triclinic Fe<sub>3</sub>V<sub>3</sub>O<sub>10</sub> (space group No. 2) | r²SCAN+U (remark: the magnetic order is undecided) | maximum local magnetic moment: 3.89 Bohr magnetons | volume magnetization μ<sub>0M</sub>: 0.77 T
KAu2Bi (space group P63/mmc) | r²SCAN | mean atomic volume: 30.7 Å³/atom
hexagonal MnGe (space group No. 194) | r²SCAN | density: 6.50 g/cm³ | cohesive energy E<sub>c</sub>: 3.68 eV per atom | total DOS at the Fermi energy: 0.269 per eV per atom
Mg3ZnS4 (space group P2/m) | r²SCANh | computed minimum vertical gap between the valence and conduction bands: 3.71 eV | density: 3.05 g/cm³ | E<sub>compound</sub> − E<sub>competing</sub> phases: 70 meV/atom